First-principles data

When initially unpassivated silver (111) surface with sulfur adsorbed to an areal density of 3.5 atoms/nm² (surface area of 0.86 nm² per cell) is calculated with r2SCAN+rVV10 (remark: from a provisional projection), the average S-Ag ICOHP for added S at an fcc hollow site bonded to 3 Ag is -1.99 eV and the mean ICOBI bond order of the S–Ag bonds of an fcc-site S adatom bonded to 3 Ag is 0.35.